First-principles data

Compound & Symmetry & Case & Method & Remark & Result \\
\hline
amorphous In-Ga-Zn oxide (In:Ga:Zn = 2:3:1) & - & Ga atom (bonded to 5 O; to 4 O without the defect; 3.66 Å from the defect) at interstitial H (charge -1; as H on metal; nearest metals Ga at 1.6 Å, Zn at 1.7 Å, Ga at 2.5 Å, Ga at 3.0 Å and In at 3.0 Å) & r2SCAN & such values missed their lab check; a learned potential made the glass; usually not the lowest form at this charge; includes a lasting rearrangement of the glass & gallium-71 quadrupolar coupling C_Q 27.0 MHz; electric field gradient asymmetry parameter 0.54 \\
gas-phase fragmentation of the IrF₂⁻ anion to IrF⁻ and atomic fluorine & - & - & ωB97M-V//ωB97X-D3(BJ) & not checked against measurements & energy of dissociation at 0 K 5.81 eV \\
Ru(0001) (clean surface) & - & inhibitor layer of HCOOH (bound by HCOOH → CHO2* + ½ H2), 1.57 nm² cell, 0.6 molecules per nm² & r2SCAN+rVV10 & - & work function 4.92 eV \\
amorphous HfO₂ surface at a coverage of 6.7 F atoms per nm² & - & Si atom (bonded to N and 3 C) of intact adsorbed SiMe3(NMe2), coverage 0.84 per nm² & r2SCAN on r2SCAN+rVV10 geometries & one small patch, and a learned potential made the glass; the surface is metastable, as it has a lower form & ground-state Bader charge of Si 2.84 e; QTAIM charge of Si in the presence of the core hole, including the hole's charge 2.00 e; number of electrons gained by the adsorbate on core-hole formation from Bader analysis, which overestimates the charge transfer 0.09 \\
amorphous WO3 with 4.1 OH per nm² (a model of tungsten's native oxide) & - & full inhibitor layer of bis(dimethylamino)dimethylsilane (bound by SiMe2(NMe2)2 + 2 H* → SiC4H13N* + C2H7N), 1.46 nm² cell, 2.0 molecules per nm² & r2SCAN+rVV10 & one patch of a glass that a learned potential made; the first product reacted further & mean Si–O bond distance between adsorbate and surface 1.60 angstrom; Bader charge of the largest adsorbed moiety of a molecule, averaged over the molecules 1.71 e; inhibitor-induced change in the dipole moment of the cell, relative to the uninhibited surface, positive if its positive end points away from the surface 2.21 e Å \\
amorphous InGaZnO₄ quenched at 3 K/ps & - & Ga atom (bonded to 4 O; 3.51 Å from the defect) at an O vacancy (charge +2; the missing O was bonded to 2 In and 1 Zn; nearest metals In at 2.2 Å, Zn at 2.5 Å, Ga at 2.9 Å, In at 3.4 Å and Zn at 3.5 Å) & r2SCAN & not checked against measurements; a learned potential made the glass; without the cell's charged background, about 0.2 eV higher per unit of positive charge; with the core hole its sign may differ & Ga 1s XPS binding energy shift (initial-state approximation) referenced to the mean of all Ga sites in the defect-free film 0.06 eV; defect-induced initial-state shift in the Ga 1s binding energy of the same atom 0.21 eV \\
a-In₂O₃ & - & In atom (bonded to 6 O at 2.06 to 2.37 Å), defect-free, quenched sample 2 & LAK on r2SCAN geometries & such values missed their lab check, which had only other elements; a learned potential made the glass & C_Q (e²qQ/h) of ¹¹⁵In 200 MHz \\
aqueous cleavage of the Si-O bond of Si(OSiH3)2(CH3)-OSiH3 (a cluster model of a low-k organosilicate) by water (helped by NH4⁺) & - & 3 further explicit waters, etchant at 1 mol/L, associative path & LC-ωPBE-D3(BJ)/SMD//B3LYP-D4 & this method missed its lab check; the change with temperature is unreliable & log10 of the per-bond transition state theory rate in s⁻¹ at 80 °C in 1 M etchant -6.3 \\
wurtzite GaN co-doped with Zn (16.7% of cation sites) and Ti (16.7% of cation sites) & - & stress-free, one quasi-random Ga32Zn8Ti8N48 cell, single domain & PBEsol & the same calculation in r2SCAN+rVV10 missed its lab check & piezoelectric coefficient d33 4.8 pm/V; piezoelectric coefficient d31 -2.2 pm/V; piezoelectric coefficient d15 -2.9 pm/V; effective thin-film piezoelectric constant d33,f, clamped in plane, along c 3.17 pm/V \\
polar orthorhombic ZrO₂ (space group 29) with cation-site Ca at 3.12% and compensating O vacancies on 1.56% of the O sublattice & - & (001) film at +1% biaxial strain, one quasi-random Zr31CaO63 cell, lowest unconstrained path found for polarization reversal in 32 formula units & r2SCAN & not checked against measurements & ferroelectric switching barrier 18.3 meV per formula unit \\
fluorine-terminated (0001) surface of α-quartz SiO₂ (9.7 F atoms per nm²) & - & etch step (*O)SiF3 + HF(g) + H2O(g) → *OH + H2O(g) + SiF4(g) (HF breaking the last Si-O back bond, with H2O as the proton's relay; once the site has reacted with 1 HF), 1.44 nm² cell & r2SCAN+rVV10 & - & outward surface dipole change per cell from before to after the step, with any gas-phase product removed 0.14 e Å \\
SiH4 adsorbed on hydroxylated α-Al2O3(0001), with 5.1 terminal OH and 5.1 bridging OH per nm² & - & coverage 0.73 per nm², intact & RPBE-D3//r2SCAN+rVV10 & not checked against measurements & energy of adsorption, negative when adsorption is favorable -0.26 eV \\
Ge(100)-2×1:H, with a single H on every dimer atom & - & reaction Ge-H* + Ge2H6 → Ge-GeH3* + GeH4, 1.28 nm² cell, gas at 10 Pa & transition-state theory on ωB97M-V//r2SCAN+rVV10 & r2SCAN+rVV10 missed its lab check on sticking probabilities; a lower path may exist; with estimated vibrations & log10 of the net rate per site in s⁻¹ at 150 °C, ignoring competing reactions -26.4; log10 of the net rate per site in s⁻¹ at 250 °C, ignoring competing reactions -21.3; log10 of the net rate per site in s⁻¹ at 350 °C, ignoring competing reactions -17.8; log10 of the net rate per site in s⁻¹ at 450 °C, ignoring competing reactions -15.2 \\
SiI* → I* + Si* on Ni-terminated δ-Ni₂Si(100) (b < a < c setting) & - & - & harmonic transition-state theory on rev-vdW-DF2 & this method missed its lab check on barriers; the surface itself rearranges & base-10 logarithm of the per-site reverse rate constant in s⁻¹ at 300 °C and unit coverages 6.4 \\
amorphous In-Ga-Zn oxide (In:Ga:Zn = 3:1:1) & - & O atom (neighbours In at 2.12 Å (which has 6 O), In at 2.14 Å (6 O), In at 2.18 Å (5 O), In at 2.28 Å (4 O); 3.66 Å from the defect) at an O vacancy (charge 0; the missing O was bonded to 3 In; nearest metals In at 1.7 Å, In at 2.0 Å, In at 2.6 Å, Zn at 3.3 Å and In at 3.6 Å), 1 eV broadening, energy scale calibrated to ZnO's measured peak & r2SCAN with half a core hole & such values missed their lab check; a learned potential made the glass & O K-edge absorption onset at a cross section of 0.25 Mb 531.33 eV; centre of gravity of the oxygen K-edge X-ray absorption spectrum over 528–548 eV 538.54 eV; energy of the 1st of 2 peaks in the oxygen K-edge X-ray absorption spectrum 533.2 eV; O K-edge XAS peak position (peak 2 of 2) 540.4 eV \\
GaP & F-43m & interstitial copper at a (110) antiphase domain boundary, after sliding sideways from the ideal structure, charge +1 & PBEsol on rescaled r2SCAN geometries (VASP) & not checked against measurements & defect–fault interaction energy at the energetically preferred fault site, negative if attractive 0.029 eV; ΔE_seg (most favorable site near the fault, negative = segregation favored) -0.023 eV \\
ZrO₂:Ce (Pca2₁, Ce on 6.25% of cation sites) & - & (111) film at -1% biaxial strain, one quasi-random Zr30Ce2O64 cell, uniform polarization reversal through the tetragonal structure & r2SCAN+rVV10 & - & mean anion–cation relative displacement 0.574 angstrom; Z* of an anion averaged over its travel -1.97 e \\
gas-phase dissociative attachment (e + C₃F₈ → CF₃⁻ + C₂F₅) & - & parent molecule: octafluoropropane & B2GP-PLYP-D3(BJ)//ωB97X-D3(BJ) & not checked against measurements & thermochemical threshold at 0 K 2.15 eV \\
(110) twin boundary in m-ZrO₂ & - & - & r2SCAN & a lower structure may exist & radius of the largest empty sphere, measured to the nearest atom center 2.17 angstrom \\
cleavage of the IO–O bond in gas-phase IO₂ & - & - & ωB97M-V//ωB97X-D3(BJ) & not checked against measurements & BDE at 0 K 2.21 eV \\
4H-SiC(0001), with one F on each top Si atom & - & etch step (*C)3SiF + H(g) → (*C)2SiHF + *C• (H• breaking the Si-C back bond, from the Si side), 0.98 nm² cell & transition-state theory on RPBE//r2SCAN+rVV10 & r2SCAN+rVV10 missed its lab check on barriers; a higher saddle may lie on the way; a lower path may exist; on the hexagonally stacked one of this polytype's two terraces; semilocal DFT tends to lower or remove radicals' barriers & log10 of the reaction rate per free site in s⁻¹ from the gas phase at 1 Torr and 25 °C -16.6; log10 of the reaction rate per free site in s⁻¹ from the gas phase at 1 Torr and 250 °C -7.4; log10 of the reaction rate per free site in s⁻¹ from the gas phase at 1 Torr and 600 °C -2.5 \\
first transition state in the aqueous cleavage of the Si-H bond of SiH(SiH3)2-H (a cluster model of silicon) by OH⁻ & - & 6 further explicit waters, etchant at 1 mol/L, associative path; at this point: Si-O forms & ωB97M-V/SMD//B3LYP-D4 & - & Wiberg bond index of the Si–H bond to the leaving group 0.83; IAO-derived charge of the silicon center 0.30 e; leaving H atom charge (IAO) -0.24 e; WBI of the forming Si–O bond 0.19 \\
gas-phase reaction TaF4(OtBu) → TaF3(OtBu) + F & - & - & a collision-limit estimate on PBE0-D3(BJ) & not checked against measurements & log10 of an upper bound on the high-pressure rate constant in s⁻¹ at 200 °C -45.0; log10 of an upper bound on the high-pressure rate constant in s⁻¹ at 300 °C -34.0; log10 of an upper bound on the high-pressure rate constant in s⁻¹ at 400 °C -26.3 \\
Cu(111) (clean surface) & - & reaction [C5H7O2]* + Hf(NEtMe)4 → NEtMe* + [C5H7O2]Hf(NEtMe)3* (Hf(NEtMe)4 = tetrakis(ethylmethylamido)hafnium) at a full inhibitor layer of acetylacetone (enol) (bound by Hacac → C5H7O2* + ½ H2; 2.7 per nm²), less one molecule per cell,, 1.48 nm² cell & optB88-vdW//r2SCAN+rVV10 & not checked against measurements; a product has no bond to the surface, and might desorb & final-state energy with products adsorbed, relative to reactants at infinite separation -2.30 eV \\
LaB₂C₂ & P4/mbm & r2SCAN structure & LAK + Boltzmann transport with a constant mean free path & the same calculation in r2SCAN missed its lab check & apparent charge-carrier density from the modulus of the mean Hall constant at 295 K 1.94 ×10²² cm⁻³; μH(295 K) per nm of mean free path 1.84 cm2/V·s \\
B4 ZnO with 6.25 uncompensated O vacancies per 100 O sites & - & stress-free, Zn48O45 cell & PBEsol & the same calculation in r2SCAN+rVV10 missed its lab check & high-frequency relative permittivity ε∞ perpendicular to c 5.14; ε∞ parallel to c 5.26 \\
reaction CoCl2(g) → Co(s) + Cl2(g) & - & - & r2SCAN+rVV10//rev-vdW-DF2 & this method missed its lab check, putting depositions too far uphill & ΔE_elec of reaction 1.02 eV; reaction free energy at 200 °C with each gas at 1 bar 1.23 eV; reaction free energy at 300 °C with each gas at 1 bar 1.28 eV; reaction free energy at 400 °C with each gas at 1 bar 1.32 eV \\
thermal ALD of NiSi on Ni/Si-terminated NiSi(111) from Ni(dmap)2, then Si2Cl6, then H2 & - & doses: 10 Pa for 2 s then 100 Pa for 10 s then 100 Pa for 10 s, with 5 s purges, dmap: 1-dimethylamino-2-propoxide & a mean-field microkinetic model on RPBE//rev-vdW-DF2 (worse than guessing on published processes) & this model missed its lab check; the precursor already loosens a ligand as it lands; the model has no sink for the precursor's carbon, so any that stays limits growth; saturation is unsure, as dense layers rebuild the surface; no growth of NiSi, with solid SiO2 favoured; that may be false, as this functional puts deposition too far uphill & net Ni growth per cycle at 100 °C 0.00 atoms/nm²; net Si growth per cycle at 100 °C 0.00 atoms/nm²; net Ni growth per cycle at 200 °C 0.00 atoms/nm²; net Si growth per cycle at 200 °C 0.00 atoms/nm² \\
monoclinic (P21/c) HfO2 with Y on 12.5% of the cation sites and compensating vacancies on 3.12% of the O sites, with the dopants filling adjacent cation planes in turn, normal to the polar phase's a axis & - & stress-free, Hf28Y4O62 cell & PBEsol & not checked against measurements & calculated band gap (counting any defect levels) 3.69 eV \\
BH₃(a) → BH₂(a) + H(a) on the Ir(111) surface with a preadsorbed fluorine density of 7.8 atoms/nm² & - & 1.03 nm² cell & rev-vdW-DF2 & this method missed its lab check on clean surfaces' barriers; no saddle was found on the path & peak energy of the proposed reaction pathway with respect to the adsorbed reactant 0.32 eV; peak energy of the proposed pathway relative to the adsorbed products at infinite separation 0.14 eV \\
TiSi & Pnma & suspended 0.56 nm diameter [010]-oriented nanowire, 6 atoms per repeat, as Ti3Si3 & r2SCAN & magnetic here, unlike the bulk, perhaps spuriously & N(EF) 0.496 states/(eV atom) \\
TiN(001)/m-ZrO₂(010)/TiN(001) (+5.5 O/nm²) & - & added N atom (bonded to 1 N at 1.37 Å, 2 Ti at 1.97 to 1.98 Å and 1 Zr at 2.31 Å; 0.7 Å outside the electrode's outer plane) at interstitial N (0.7 Å outside the electrode's outer plane) in a stack & LAK ΔSCF on r2SCAN geometries & atoms' shifts narrowly missed their lab check; one small model of the interface; includes a wider rearrangement of the stack & N 1s binding energy relative to the Fermi level, calibrated to one measured line 397.24 eV; N 1s CLS vs. the average BE in the defect-free electrode interior 0.13 eV \\